Calculated properties

OsReHo2B4 in Pmn2_1, #31 | PBE | shear modulus: 130 GPa | Young modulus: 324 GPa